Computed values

Crystal & Symmetry & Case & Theory & Remark & Result \\
\hline
β-Si3N4(0001) with 6.0 NH2 and 6.0 NH per nm² & - & reaction N-H* + ScCp3 → N-Sc(C5H5)2* + CpH (first ligand exchange), 1.50 nm² cell & rev-vdW-DF2//r2SCAN+rVV10 & not checked against measurements; a ligand has slipped in that state & adsorption energy before reaction (negative if bound) -0.83 eV \\
HfSSe/HfS$_{2}$ heterobilayer (top/bottom) in AbC/CaB stacking, upper layer S-Hf-Se bottom to top & - & stacking order: bottom → top, anions: uppercase, in-plane lattices: strained to match & HSE06-D3(BJ) on r2SCAN+rVV10 geometries & not checked against measurements & electrostatic potential step (vacuum above minus below) -29.6 mV \\
titanium (Ti) & P6$_{3}$/mmc, #194 & freestanding 0.76 nm (10-10) film, 6 atomic planes, top and bottom Ti-terminated and truncated 0.85 Å above the next plane, [1-210] transport at 300 K & RPBE on rescaled r2SCAN geometries & not checked against measurements; a lower magnetic state may have been missed; the relaxation wasn't fully converged; functionals differ widely on its moments & ballistic conductance per width 8.49 G₀/nm; ballistic conductance per cross-sectional area 0.853 ×10¹⁵ S/m²; ratio to the bulk's ballistic conductance per area 1.38; ratio to the bulk's conductivity (at the same constant relaxation time) 1.12; share of the ballistic conductance in the majority spin channel 64 % \\
ruthenium metal (Ru) & P6$_{3}$/mmc, #194 & F-O complex (off-center substitutional F at the Ru site, interstitial O), 96-site supercell, F–O distance 3.36 Å, no shared host neighbors, F coordinated by 3 Ru and O by 4 Ru & PBEsol on rescaled r2SCAN geometries & not checked against measurements; may include binding to the vacancy beside F; the interaction reaches far, so further shells and periodic images may matter & binding energy (positive if they attract) 0.390 eV \\